* In₂B (001) surface (space group Pnnm, no. 58), film thickness 9.5 Å: PBE+D4 theoretical VBM–CBM gap 0.00 eV
* zinc aluminate spinel, neutral oxygen vacancy (V_O), periodic cell with 28 atoms: DFT-PBEsol theoretical max. energy gap near EF 2.508 eV, theoretical energy of the lowest unoccupied state relative to the highest occupied state 2.508 eV
* Ge₂SSe₃, neutral selenium vacancy (V_Se) (site 3 of 3) in a sheet, 36 atoms per supercell, pure elements as reference: PBE+D3(BJ) energy of formation 0.04 eV
* Mg3CdF8 (space group P2/m), neutral Mg vacancy (site 2 of 2), 24-atom cell, from the pure elements: DFT-PBE (remark: doubtful: it includes the strain energy of another functional's geometry) energy of formation 12.86 eV